Simulation summary

optB88-vdW predicts that CdI2-type palladium ditelluride has a frequency of the lowest Γ-point optical mode (negative values denote imaginary frequencies) of 80.58 1/cm.
GGA-PBEsol predicts that hexagonal gallium(III) phosphide has a frequency of the lowest Γ-point optical mode (negative values denote imaginary frequencies) of 74.58 1/cm.